- CaLiN in No. 62: r2SCAN+rVV10 bulk modulus 77 GPa
- C3O3N3Cl3 in C2/c: r2SCAN+D4 lattice energy 108.5 kJ/mol, lattice energy without the dispersion term 64.3 kJ/mol
- Pd2TlSe3 in No. 164: r2SCAN energy of formation -0.46 eV/atom
- ZnPtCa in No. 62: r2SCAN volume 19.6 Å³/atom